At the r2SCAN level, BaGa₂Sb₂O₇ (space group R32) shows a dominant Raman mode frequency of 583 cm⁻¹, a Raman peak area percent (strongest line) of 27, a scattering efficiency of the strongest Raman line of 130 ×10⁻⁹ per cm per sr, a Raman scattering efficiency integrated over the whole spectrum of 490 ×10⁻⁹ per cm per sr and an average ion-clamped dielectric constant of 3.37.
At the r2SCAN level, Mn₂P₂S₇ (space group C2) (at 600 K) shows an intragranular κ_lat along the a axis (grain size 100 nm) of 0.95 W m-1 K-1, a lattice thermal conductivity κL of an individual 100 nm crystallite along the b axis of 0.77 W m-1 K-1 and a lattice thermal conductivity along the c axis within a single 100 nm grain of 0.93 W m-1 K-1.